With HSE06 ΔSCF on r²SCAN geometries, we obtain for an In atom (with a share of the trapped electrons; neighbours O at 2.09, 2.38, 2.38, 2.39 and 2.48 Å; nearest metal Zn at 2.75 Å; 2.98 Å from the defect) at interstitial H (charge -1; as a hydroxyl; nearest metals Zn at 2.4 Å, Zn at 2.5 Å, Zn at 2.8 Å, Zn at 2.8 Å and Zn at 2.8 Å) in a-InZnO (In:Zn = 1:1) (remark: not checked against measurements; a learned potential made the glass; it may ionize in a larger cell; metals trap two of the electrons, and in HSE06 such forms are almost never as stable as charge +1; without the cell's charged background, about 0.2 eV higher per unit of positive charge) a ΔBE(In 3d) relative to the In mean in the defect-free film of -0.70 eV.
With HSE06 ΔSCF on r²SCAN geometries, we obtain for an In atom (neighbours O at 2.07, 2.10, 2.12, 2.30 and 2.32 Å; nearest metal In at 3.18 Å; 1.93 Å from the defect) at an O vacancy (charge +2; the missing O was bonded to 2 In and 1 Ga; nearest metals In at 1.9 Å, In at 2.3 Å, Ga at 2.6 Å, Ga at 3.1 Å and In at 3.2 Å) in a-InGaO (In:Ga = 1:1) (remark: not checked against measurements; a learned potential made the glass; without the cell's charged background, about 0.2 eV higher per unit of positive charge) a ΔBE(In 3d) relative to the In mean in the defect-free film of 0.46 eV.
With HSE06 ΔSCF on r²SCAN geometries, we obtain for In on Ge's site next to S on Ge's site in diamond-cubic Ge (space group Fd-3m) (at the measured lattice, charge +1, atom: In with 3 Ge at 2.56 Å and 1 S at 2.68 Å, part of the defect) (remark: such values missed their lab check, which had only other elements; one k-point can split like atoms by about 0.3 eV) an In 3d binding energy minus that of indium substituting for germanium in charge state -1 of 1.02 eV.
Calculations on an In atom (with a share of the trapped electrons; neighbours O at 2.07, 2.19, 2.25 and 2.28 Å; nearest metal Ga at 2.68 Å; 1.69 Å from the defect) at an O vacancy (charge 0; the missing O was bonded to 2 In and 2 Ga; nearest metals In at 1.7 Å, Ga at 1.7 Å, In at 2.1 Å, Ga at 2.9 Å and Ga at 3.6 Å) in a-InGaO (In:Ga = 2:1) with HSE06 ΔSCF on r²SCAN geometries (remark: not checked against measurements; a learned potential made the glass; includes a lasting rearrangement of the glass) yield a ΔBE(In 3d) relative to the In mean in the defect-free film of -0.19 eV.
Calculations on an In atom (with a share of the trapped electrons; neighbours O at 2.23, 2.25, 2.28 and 2.30 Å; nearest metal Zn at 3.10 Å; 1.66 Å from the defect) at an O vacancy with one H 3.3 Å away (charge -1; as H on metal; the missing O was bonded to 3 In and 1 Zn; the metals nearest to the vacant site are In at 1.7 Å, In at 2.1 Å, In at 2.5 Å, In at 2.7 Å and Zn at 3.7 Å) in amorphous oxide with a metal composition of In:Ga:Zn = 3:1:2 with HSE06 ΔSCF on r²SCAN geometries (remark: not checked against measurements; a learned potential made the glass; it may ionize in a larger cell; metals trap two of the electrons, and in HSE06 such forms are almost never as stable as charge +1; without the cell's charged background, about 0.2 eV higher per unit of positive charge) yield a ΔBE(In 3d) relative to the In mean in the defect-free film of -0.53 eV.
With r²SCAN ΔSCF, we obtain for an In atom (neighbours O at 2.13, 2.13, 2.20, 2.30 and 2.40 Å; H at 1.86 Å; nearest metal Ga at 2.93 Å; 1.86 Å from the defect) at an O vacancy with one H 2.8 Å away (charge -1; as H on metal; the missing O was bonded to 3 In; the metals nearest to the vacant site are In at 1.6 Å, In at 1.8 Å, In at 2.3 Å, In at 3.2 Å and Ga at 3.6 Å) in amorphous oxide with a metal composition of In:Ga:Zn = 3:1:1 (remark: not checked against measurements; a learned potential made the glass; it may ionize in a larger cell; metals trap two of the electrons, and in HSE06 such forms are almost never as stable as charge +1; without the cell's charged background, about 0.2 eV higher per unit of positive charge) a ΔBE(In 3d) relative to the In mean in the defect-free film of 0.11 eV.
Calculations on an In atom (bonded to 6 O at 2.12 to 2.23 Å; 3.8 Å from the defect's centre; 2.1 Å into the amorphous In2O3 from the interface) at an In vacancy with added 3 H (charge 0; 3.4 Å into the amorphous In2O3 from the interface) in a stack of a-HfO₂ on a-In₂O₃ with HSE06 ΔSCF (remark: atoms' shifts narrowly missed their lab check; one small model of the interface; includes a wider rearrangement of the stack) yield an In 3d binding energy shift relative to the average inside the defect-free amorphous In₂O₃ of -0.27 eV.
Calculations on an In atom (neighbours O at 2.03, 2.07, 2.14, 2.21 and 2.28 Å; nearest metal In at 3.08 Å; 2.16 Å from the defect) at an O vacancy (charge +2; the missing O was bonded to 4 In; nearest metals In at 2.1 Å, In at 2.2 Å, In at 2.5 Å, In at 2.6 Å and Zn at 3.4 Å) in amorphous oxide with a metal composition of In:Ga:Zn = 10:1:1 with LAK ΔSCF on r²SCAN geometries (remark: not checked against measurements; a learned potential made the glass; without the cell's charged background, about 0.2 eV higher per unit of positive charge) yield a ΔBE(In 3d) relative to the In mean in the defect-free film of 0.37 eV.
With HSE06 ΔSCF on r²SCAN geometries, we obtain for an In atom (with a share of the trapped electrons; neighbours O at 2.10, 2.15, 2.22 and 2.37 Å; nearest metal Zn at 2.77 Å; 1.71 Å from the defect) at an O vacancy (charge 0; the missing O was bonded to 2 In, 1 Ga and 1 Zn; nearest metals In at 1.7 Å, Zn at 1.9 Å, Ga at 2.1 Å, In at 2.7 Å and Zn at 3.7 Å) in amorphous oxide with a metal composition of In:Ga:Zn = 2:1:3 (remark: not checked against measurements; a learned potential made the glass) a ΔBE(In 3d) relative to the In mean in the defect-free film of -0.47 eV.
With LAK ΔSCF on r²SCAN geometries, we obtain for an In atom (with a share of the trapped electrons; neighbours O at 2.10, 2.12, 2.18 and 2.34 Å; nearest metal In at 2.93 Å; 1.58 Å from the defect) at an O vacancy with one H 4.2 Å away (charge -1; as H on metal; the missing O was bonded to 2 In, 1 Ga and 1 Zn; the metals nearest to the vacant site are In at 1.6 Å, In at 2.0 Å, Zn at 2.2 Å, Ga at 3.3 Å and Ga at 3.4 Å) in a-InGaZnO₄ (remark: not checked against measurements; a learned potential made the glass; metals trap two of the electrons, and in HSE06 such forms are almost never as stable as charge +1; without the cell's charged background, about 0.2 eV higher per unit of positive charge) a ΔBE(In 3d) relative to the In mean in the defect-free film of -0.49 eV.
Calculations on an In atom (neighbours O at 2.05, 2.07, 2.14, 2.24, 2.33 and 2.60 Å; nearest metal Zn at 2.98 Å) in amorphous In-Ga-Zn oxide (In:Ga:Zn = 1:3:6) (defect-free, quenched sample 5) with LAK ΔSCF on r²SCAN geometries (remark: not checked against measurements; a learned potential made the glass) yield a ΔBE(In 3d) relative to the In mean in the defect-free film of 0.43 eV.
Calculations on an In atom (neighbours O at 2.07, 2.10, 2.16, 2.17, 2.19 and 2.33 Å; nearest metal Ga at 3.11 Å) in a-InGaO (In:Ga = 1:5) (melt-quench model no. 4, without defects) with r²SCAN ΔSCF (remark: not checked against measurements; a learned potential made the glass) yield a ΔBE(In 3d) relative to the In mean in the defect-free film of -0.30 eV.
With LAK ΔSCF on r²SCAN geometries, we obtain for an In atom (with a share of the trapped electrons; neighbours O at 2.20, 2.21, 2.23, 2.25 and 2.25 Å; nearest metal In at 2.78 Å; 2.31 Å from the defect) at interstitial H (charge -1; as a hydroxyl; nearest metals Zn at 2.2 Å, In at 2.3 Å, In at 2.6 Å, In at 2.8 Å and In at 3.4 Å) in amorphous In-Zn oxide (In:Zn = 5:1) (remark: not checked against measurements; a learned potential made the glass; it may ionize in a larger cell; metals trap two of the electrons, and in HSE06 such forms are almost never as stable as charge +1; without the cell's charged background, about 0.2 eV higher per unit of positive charge) a ΔBE(In 3d) relative to the In mean in the defect-free film of -0.44 eV.
Calculations on an In atom (neighbours O at 2.02, 2.04, 2.07, 2.18 and 2.40 Å; nearest metal Ga at 2.90 Å; 2.54 Å from the defect) at an O vacancy (charge +2; the missing O was bonded to 1 In and 2 Ga; nearest metals Ga at 2.4 Å, In at 2.5 Å, Ga at 3.4 Å, In at 3.4 Å and Ga at 3.4 Å) in amorphous oxide with a metal composition of In:Ga:Zn = 2:3:1 with HSE06 ΔSCF on r²SCAN geometries (remark: not checked against measurements; a learned potential made the glass; includes a lasting rearrangement of the glass; without the cell's charged background, about 0.2 eV higher per unit of positive charge) yield a ΔBE(In 3d) relative to the In mean in the defect-free film of 0.37 eV.
With HSE06 ΔSCF on r²SCAN geometries, we obtain for an In atom (neighbours O at 2.06, 2.08, 2.10, 2.19 and 2.20 Å; nearest metal Ga at 3.24 Å; 2.18 Å from the defect) at an O vacancy (charge +2; the missing O was bonded to 4 In; nearest metals In at 2.2 Å, In at 2.4 Å, In at 2.7 Å, In at 2.7 Å and In at 3.3 Å) in a-InGaO (In:Ga = 3:1) (remark: not checked against measurements; a learned potential made the glass; includes a lasting rearrangement of the glass; without the cell's charged background, about 0.2 eV higher per unit of positive charge) a ΔBE(In 3d) relative to the In mean in the defect-free film of 0.43 eV.
Calculations on the (In_Sn–F_O) defect complex in romarchite (tin(II) oxide) (charge 0, atom: In with 3 O at 2.30 to 2.44 Å and 1 F at 2.51 Å, part of the defect) with r²SCAN ΔSCF (remark: such values missed their lab check, which had only other elements) yield an In 3d binding energy minus that of indium substituting for tin in charge state -1 of 0.36 eV, an initial-state contribution to the In 3d core-level shift relative to substitutional In on the Sn site in charge state -1 of 0.33 eV and a final-state relaxation contribution to the In 3d BE shift (reference: In on the Sn sublattice at charge -1) of 0.03 eV.
Calculations on an In atom (with a share of the trapped electrons; neighbours O at 2.06, 2.16 and 2.19 Å; nearest metal Ga at 2.66 Å; 1.88 Å from the defect) at an O vacancy holding one H (charge -1; as H on metal; the missing O was bonded to 1 In, 1 Ga and 1 Zn; nearest metals Ga at 1.5 Å, In at 1.9 Å, Zn at 2.4 Å, Ga at 3.4 Å and Ga at 3.6 Å) in amorphous In-Ga-Zn oxide (In:Ga:Zn = 2:1:1) with LAK ΔSCF on r²SCAN geometries (remark: not checked against measurements; a learned potential made the glass; it may ionize in a larger cell; metals trap two of the electrons, and in HSE06 such forms are almost never as stable as charge +1; without the cell's charged background, about 0.2 eV higher per unit of positive charge) yield a ΔBE(In 3d) relative to the In mean in the defect-free film of -0.53 eV.
With r²SCAN ΔSCF, we obtain for an In atom (neighbours O at 2.07, 2.14, 2.19, 2.25, 2.29, 2.37 and 2.55 Å; nearest metal In at 3.02 Å) in amorphous oxide with a metal composition of In:Ga:Zn = 4:1:1 (melt-quench model no. 7, without defects) (remark: not checked against measurements; a learned potential made the glass) a ΔBE(In 3d) relative to the In mean in the defect-free film of -0.07 eV.
With r²SCAN ΔSCF on HSE06 geometries, we obtain for an In atom (bonded to 5 O at 2.04 to 2.37 Å; 2.9 Å from the defect's centre; 2.2 Å into the amorphous InGaZnO4 from the interface) at a Ga vacancy with added H (charge 0; 2.8 Å into the amorphous InGaZnO4 from the interface) in a stack of amorphous SiO2 on amorphous InGaZnO4 (remark: atoms' shifts narrowly missed their lab check; one small model of the interface; includes a wider rearrangement of the stack) an In 3d core-level shift relative to the same atom in the defect-free structure of 0.72 eV.
With LAK ΔSCF on r²SCAN geometries, we obtain for an In atom (neighbours O at 2.13, 2.14, 2.17, 2.18, 2.19 and 2.23 Å; nearest metal Zn at 2.87 Å) in amorphous In-Zn oxide (In:Zn = 1:5) (defect-free, quenched sample 3) (remark: not checked against measurements; a learned potential made the glass) a ΔBE(In 3d) relative to the In mean in the defect-free film of -0.52 eV.
Calculations on the (P_In–P_In) defect complex in indium monophosphide (charge +2, atom: In with 4 P at 2.53 to 2.65 Å, 4.1 Å from the defect) with r²SCAN ΔSCF (remark: such values missed their lab check, which had only other elements; one k-point can split like atoms by about 0.3 eV) yield an In 3d binding energy shift with respect to the pristine bulk of 0.71 eV, an In 3d initial-state CLS vs. defect-free bulk of 0.73 eV and a final-state contribution to the In 3d core-level shift relative to the perfect crystal of -0.02 eV.
With LAK ΔSCF on r²SCAN geometries, we obtain for an In atom (with a share of the trapped electrons; neighbours O at 2.07, 2.19, 2.24 and 2.32 Å; nearest metal Ga at 2.61 Å; 3.93 Å from the defect) at interstitial H (charge -1; as a hydroxyl; nearest metals Ga at 2.3 Å, Ga at 2.4 Å, Ga at 2.6 Å, Ga at 2.7 Å and Ga at 2.8 Å) in amorphous In-Ga-Zn oxide (In:Ga:Zn = 1:4:1) (remark: not checked against measurements; a learned potential made the glass; metals trap two of the electrons, and in HSE06 such forms are almost never as stable as charge +1; includes a lasting rearrangement of the glass; without the cell's charged background, about 0.2 eV higher per unit of positive charge) a ΔBE(In 3d) relative to the In mean in the defect-free film of -0.58 eV.
With HSE06 ΔSCF on r²SCAN geometries, we obtain for an In atom (neighbours O at 2.12, 2.12, 2.16, 2.19, 2.33 and 2.46 Å; nearest metal Zn at 3.23 Å; 3.67 Å from the defect) at interstitial H (charge +1; as a hydroxyl; nearest metals Ga at 2.3 Å, In at 2.5 Å, Ga at 2.8 Å, In at 2.9 Å and Zn at 3.0 Å) in amorphous oxide with a metal composition of In:Ga:Zn = 5:1:3 (remark: not checked against measurements; a learned potential made the glass; includes a lasting rearrangement of the glass; without the cell's charged background, about 0.2 eV higher per unit of positive charge) a ΔBE(In 3d) relative to the In mean in the defect-free film of -0.24 eV.